PBEsol gives Ru2Al3 (space group I4/mmm) a ρλ product along [001] of 31.04 10⁻¹⁶ Ω m². r2SCAN gives In₃N₂As (space group I4̄m2) a DOS within ~0.2 eV of EF of 0.145 states/eV per atom. PBEsol gives Ba2MnTeO6 (space group Fm-3m) (+1.5% biaxial strain in the (001) plane) (remark: not the ground state) a net magnetic moment μ of 0.50 μB per atom. HSE06 gives Ca2ZnO3 (space group Immm) a calculated band gap of 4.37 eV.